YPd2In in Fm-3m, on the lattice of YAu2In
functional: WC
average DOS within approximately ±0.2 eV of the Fermi level: 0.532 states/eV per atom
average v<sub>F</sub>: 6.640 10⁵ m/s

Nb<sub>2</sub>WTa in F-43m
functional: PW91
average DOS within approximately ±0.2 eV of the Fermi level: 1.049 states/eV per atom
average v<sub>F</sub>: 6.107 10⁵ m/s